DFT results

At the HSE06@PBE level, Ag3PS3 (R3c, rhombohedral) shows a computed band gap of 1.87 eV.

At the PET-OMat-S (machine-learned potential) level, Ga incorporated on the Zn sublattice in CdZn2Mg3O6 (P31m, trigonal) (on 1 of 6 sublattice sites) shows a substitution energy of -0.42 eV.

According to GGA-PBEsol, the (100) Al4CuRu surface (I422, tetragonal) (11.9 Å thin film) has a work function of 4.18 eV.

According to r²SCAN+D3(BJ), the (110) zinc-blende AlN surface (9.3 Å thin film) (remark: doubtful: it includes the strain energy of another functional's geometry) has a surface energy of 2.80 J/m2.

At the GGA-PBEsol level, B substituting for Ge (site 4 of 7) in SnGe7Si2 (Cm) (1 in 21) shows a substitution energy of 0.88 eV.

At the revPBE level, the (100) PbGeSSe surface (Pmn2_1, orthorhombic) (8.0 Å thin film) shows an ionization energy of 4.43 eV.

According to HSE06@PBE, the (110) Pb5S4Te surface (I4/m, tetragonal) (13.4 Å thin film) has a computed smallest direct gap of 1.360 eV.

At the rev-vdW-DF2 level, GeSiO3 (R-3, rhombohedral) shows a lattice constant a of 4.666 Å, a lattice constant c of 19.68 Å, a density of 3.993 g/cm³, a mean distance to the nearest neighbour of 1.827 Å and a mean spacing of the layers of 6.561 Å.

At the GGA-PBEsol level, the (110) antifluorite Na2Se surface (19.4 Å thin film) shows an electron affinity of 2.72 eV.

At the PBE+D3(BJ) level, a 2D sheet of Zr2Se3S (Cm, monoclinic) (1 ML) shows a cleavage energy of 0.43 J/m2.

According to GGA-PBEsol, the (100) InAl3 surface (I4/mmm, tetragonal) (4.2 Å thin film) has a surface energy of 0.81 J/m2.

According to LDA, the (111) CaF2-type NiSi2 surface (15.7 Å thin film) has a density of states within about 0.2 eV of the Fermi level of 0.334 states/eV per atom.